DFT results

r²SCAN predicts that Mo₇W (space group I4/mmm, #139) has an e-ph resistivity at room temperature (I ∥ ab) of 6.257 μΩ·cm, a phonon contribution to the c-axis resistivity at room temperature of 6.718 μΩ·cm, an electron-phonon coupling strength λ of 0.398 and an electronic mean free path ℓ at room temperature of 12.33 nm.

PBEsol predicts that As₂Ba₄BrH (space group R-3m, #166) has an elastic stiffness coefficient c33 of 14.92 GPa, an elastic stiffness coefficient c44 of 20.76 GPa, a Poisson's ratio ν_H in the Hill approximation of 0.233, a polycrystalline longitudinal elastic wave velocity v_l of 2.754 km/s, a S-wave velocity of the polycrystalline material of 1.625 km/s and a θ_D from elastic constants of 166.7 K.

PBEsol predicts that Zr3Pt4Sb4 (space group I-42m) has a directional harmonic mean hole mass ⟨1/m_h*⟩⁻¹ of 0.483 m_0, a VRH shear modulus G of 51.75 GPa, a Young's modulus (Voigt–Reuss–Hill average) of 136.6 GPa, an elastic stiffness coefficient c11 of 183.5 GPa and an elastic stiffness coefficient c12 of 99.51 GPa.

AM05 predicts that BrCl₂Cs₂I₃Pb₂ (space group Amm2, #38) (remark: doubtful: the cell and its end members may not have kept one structure) has a mixing enthalpy with respect to Amm2 Cs₂Pb₂Cl₅Br and Amm2 Cs₂Pb₂I₅Br of 8.961 meV per atom.

PET-MAD-S 1.6 (machine-learned potential) predicts that PbSe₂Te₂Zn₃ (space group Amm2, #38) has a wavenumber of the lowest-lying optical phonon at the Brillouin zone centre (negative if imaginary) of 33.28 cm⁻¹.

evGW0@r2SCAN gives Li3BrCl2 (space group Imm2) a calculated band gap of 8.36 eV.

PBEsol predicts that Hf3TaCN3 (space group Pmm2) has a ρ of 14.11 g/cc, a mean nearest-neighbour distance of 2.225 Å, a unit cell dimension a of 3.176 Å, a b of 4.490 Å, a lattice parameter c of 6.358 Å and a mean bond length between the Ta site and its 6 nearest neighbours of 2.238 Å.

HSE06 predicts that CuPd₂Ti (space group I4/mmm, #139) has a density of states within about 0.2 eV of the Fermi energy of 0.389 states/eV per atom and a mean magnitude of the group velocity on the Fermi surface of 5.104 10⁵ m/s.